Computed values

- a-InGaZnO4 cooled at a rate of 3 × 10¹² K/s, Zn atom (neighbours O at 1.89, 1.98, 2.05 and 2.13 Å; nearest metal In at 2.83 Å; 2.56 Å from the defect) at interstitial H (charge 0; as H on metal; nearest metals Zn at 1.8 Å, Ga at 2.2 Å, Zn at 2.4 Å, Zn at 2.6 Å and Ga at 2.7 Å): r2SCAN (remark: a learned potential made the glass; this form is never the stable one in HSE06) site-projected s spin magnetisation (PAW sphere) -0.003 electrons, p spin population ρp inside the atom's PAW sphere -0.003 electrons, net spin of d character in the atom's projector augmented-wave sphere 0.002 electrons